DFT results

| compound | space group | method | remark | transition-state (TS) energy for O2 splitting at the r2SCAN level [eV] |
|---|---|---|---|---|
| cubic AgS2(100) slab | Pa-3 | r2SCAN | on (100), next to S, at a higher saddle than the lowest, with the bond at 1.49 Å | 1.17 |